GaNiCoTa (F4̄3m) (in the unit cell of TaCoNiAl) was studied in v2-sregTM, where its density of states within about 0.2 eV of the Fermi level equals 0.757 states/eV per atom, its mean Fermi velocity equals 2.664 10⁵ m/s, its spin polarisation near the Fermi level equals -55.60 % and its largest spin moment on one atom equals 0.933 μB. Within PET-OMAD-S (machine-learned potential), LuYSb (P4/nmm) is found to have a formation energy of -0.82 eV per atom.